Simulation summary

Si(001) with an overlayer of SiO2 (model 3), Si atom (bonded to 3 Si at 2.27 to 2.37 Å; 0.0 Å from the defect's centre; 1.4 Å into the Si from the interface) at a Si dangling bond (backed by three Si, a model of the Pb1 centre) (charge +1; 1.4 Å into the Si from the interface) in a stack / hybrid DFT (HSE06) (remark: one small model of the interface) / q_IAO(Si) in the ground state 0.14 e